{"compound": "As2Te3", "space_group": "C2/m", "system": "Ge substituting for As (next to 6 Te), 1 in 12", "method": "r2SCAN+rVV10", "substitution energy [eV]": 0.15}